Calculated properties

At the HSE06 hybrid DFT level, Ga on B's site in zinc-blende BP (F-43m) (neutral) shows an interatomic separation r(Ga-P) for the 4 P atoms closest to Ga of 2.19 Å and a spring constant along the Ga–P axis for each of the 4 nearest P atoms of 14.0 eV/Å².